When the (10-11) face of hexagonal CoIn (space group P6/mmm, #191) (film 10.4 angstroms in thickness) is calculated with HISS (remark: doubtful: it includes the strain energy of another functional's geometry), the surface energy γ is 1.11 J m-2. When the (101) face of tetragonal Ti2Cr (space group I4/mmm, #139) (film 11.6 angstroms in thickness) is calculated with HSE06 hybrid DFT (remark: doubtful: it includes the strain energy of another functional's geometry), the surface energy γ is 2.51 J m-2. We ran PET-OMat-S (machine-learned potential) on the (001) face of monoclinic Mg2YGa4 (space group C2/c, #15) (film 8.7 angstroms in thickness) and found that its surface energy γ is 0.82 J m-2. We ran r2SCAN meta-GGA on the (100) face of tetragonal V7Ge (space group I4/mmm, #139) (film 6.3 angstroms in thickness) and found that its surface energy γ is 2.58 J m-2. When the (100) face of tetragonal PdAu2In (space group I-4m2, #119) (film 4.1 angstroms in thickness) is calculated with PET-OMAD-S (machine-learned potential), the surface energy γ is 1.19 J m-2. When the (001) face of tetragonal Ag4TeO5 (space group I4/m, #87) (film 7.8 angstroms in thickness) is calculated with r²SCAN+SOC (remark: doubtful: it includes the strain energy of another functional's geometry), the surface energy γ is 0.71 J m-2. We ran DFT (PBEsol) on the (001) face of orthorhombic europium(II) hydride (space group Pnma, #62) (film 13.8 angstroms in thickness) and found that its surface energy γ is 0.86 J m-2. When the (10-10) face of hexagonal Sr6PtBi2 (space group P-62m, #189) (film 7.6 angstroms in thickness) is calculated with HSE06 hybrid DFT (remark: doubtful: it includes the strain energy of another functional's geometry), the surface energy γ is 0.43 J m-2. When the (100) face of tetragonal Sc4SiPS2 (space group I-4m2, #119) (film 7.9 angstroms in thickness) is calculated with r2SCAN meta-GGA, the surface energy γ is 0.80 J m-2. When the (100) surface of Ta2Si (space group I4/mcm) (15.3 Å film) is calculated with r2SCAN meta-GGA, the surface energy γ is 3.41 J m-2. We ran DFT (PBEsol) on the (11-20) face of trigonal Cs2Y2S3Te (space group P3m1, #156) (film 8.3 angstroms in thickness) and found that its surface energy γ is 0.47 J m-2. When the (001) face of tetragonal TaPt2 (space group I4/mmm, #139) (film 16.8 angstroms in thickness) is calculated with r2SCAN meta-GGA, the surface energy γ is 2.42 J m-2.